an O vacancy with added N near the interface of amorphous SiO2 on amorphous InGaZnO4, 2.2 Å into the amorphous InGaZnO4 from interface 2 by HISS (remark: one site in one model; the defect moves or rebonds away from this site; an unsure charge correction; a lower structure may be missing; the passivant doesn't stay bonded at the defect; includes a wider rearrangement of the stack; not checked against measurements) → binding energy (positive if bound) relative to a free N atom (Fermi level at the VBM of amorphous InGaZnO4) 9.34 eV, binding energy (positive if bound) relative to a free N atom (Fermi level at mid-gap of amorphous InGaZnO4) 4.01 eV
an O vacancy with added N near the interface of amorphous HfO2 on monolayer MoS2, 1.1 Å into the amorphous HfO2 from interface 1 by HISS (remark: one site in one model; the defect moves or rebonds away from this site; a lower structure may be missing; not checked against measurements) → binding energy (positive if bound) relative to a free N atom (charge +2 before and after) 1.13 eV, binding energy (positive if bound) relative to a free N atom (Fermi level at the VBM of monolayer MoS2) 2.06 eV, binding energy (positive if bound) relative to a free N atom (Fermi level at mid-gap of monolayer MoS2) 1.69 eV, binding energy (positive if bound) relative to a free N atom (Fermi level at the CBM of monolayer MoS2) 2.76 eV
N-decorated V_O near the interface between Al$_2$O$_3$ and GaN(0001), 1.1 Å into the amorphous Al2O3 from interface 2, the N face, (000-1), of GaN against Al2O3 by r2SCAN (remark: one site in one model; not checked against measurements) → binding energy (positive if bound) relative to a free N atom (charge +1 before and after) 5.22 eV
N-decorated V_O near the interface between Al$_2$SiO$_5$ and GaN(0001), 0.8 Å into the amorphous Al2SiO5 from interface 1, the Ga face, (0001), of GaN against Al2SiO5 by r2SCAN (remark: one site in one model; not checked against measurements) → binding energy (positive if bound) relative to a free N atom (charge +1 before and after) 3.11 eV, binding energy (positive if bound) relative to a free N atom (charge 0 before and after) 5.14 eV, binding energy (positive if bound) relative to a free N atom (Fermi level at the CBM of GaN) 5.87 eV
an O vacancy with added N near the interface of amorphous HfO2 on amorphous SiO2, 1.2 Å into the amorphous HfO2 from interface 1 by HISS (remark: one site in one model; a nearby site is lower; a lower state of another sort isn't counted; a lower structure may be missing; includes a wider rearrangement of the stack; not checked against measurements) → binding energy (positive if bound) relative to a free N atom (charge +2 before and after) 2.66 eV
O vacancy with added N near the amorphous HfO$_2$/amorphous In$_2$O$_3$ interface, 1.3 Å into the amorphous In2O3 from interface 1 by HSE06 (remark: one site in one model; a nearby site is lower; a lower state of another sort isn't counted; a lower structure may be missing; the passivant doesn't stay bonded at the defect; includes a wider rearrangement of the stack; an unsure charge correction; not checked against measurements) → binding energy (positive if bound) relative to a free N atom (Fermi level at the VBM of amorphous In2O3) 8.89 eV, binding energy (positive if bound) relative to a free N atom (Fermi level at mid-gap of amorphous In2O3) 5.83 eV